Calculated properties

Compound; Symmetry; System; Theory; Remark; Result
Si(001)–SiO₂ interface model 2; -; "Si atom (bonded to 1 H at 1.53 Å, 1 O at 1.75 Å and 3 Si at 2.34 to 2.53 Å; bonded to the added H; 2.3 Å into the Si from the interface) at a regular Si-Si bond with added H (charge -1; 1.6 Å into the Si from the interface) in a stack"; PBEsol ΔSCF on HSE06 geometries; "atoms' shifts narrowly missed their lab check; one small model of the interface; the frozen core made Si's shifts 12% too large in test molecules"; "ΔBE (Si 2p, same atom, with defect minus without) -0.88 eV; initial-state Si 2p binding energy shift relative to the same atom in the defect-free structure -0.92 eV; screening part of the defect-induced Si 2p core-level shift (same atom, with vs. without the defect) 0.04 eV"
diamond cubic elemental silicon; Fd3̄m; V_Si–As_Si center, charge +1, atom: Si with 3 Si at 2.34 to 2.36 Å and 1 As at 2.41 Å, 2.4 Å from the defect; HSE06 ΔSCF on r²SCAN geometries; "such values missed their lab check; one k-point can split like atoms by about 0.3 eV; the frozen core may make Si's shifts 10 to 20% too large"; Si 2p BE shift vs. pristine crystal 0.42 eV